r2SCAN meta-GGA gives TaV2W3 [Amm2] a phonon-limited resistivity at 300 K of 11.3 μΩ cm.

r2SCAN meta-GGA gives BaAgCuZn [R3m] a volume of 24.4 Å³/atom.

TASK gives SrCd2O3 [Immm] a mean electron effective mass of 0.29 m_e.

r2SCAN+D3(BJ) predicts that Rb2Na2HfTe4 [C222] has a hole mass (harmonic mean over directions) of 0.866 m_e.

SevenNet-0 (machine-learned potential) gives tetragonal zirconium nitride Zr2N [I4_1/amd] a formation energy of -1.23 eV/atom.

optB86b-vdW predicts that Ca2FeO3 [Immm] (on the lattice of Sr2FeO3) has a density of states within about 0.2 eV of the Fermi level of 0.468 states/eV per atom, a spin polarisation near the Fermi level of -77.69 % and a largest spin moment on one atom of 2.409 μB.

SCAN gives MgIrPtZn [F-43m] a volume of 13.8 Å³/atom.

HSE03 predicts that orthorhombic InAlBP3 [Pmn2_1] has a theoretical band gap of 1.04 eV.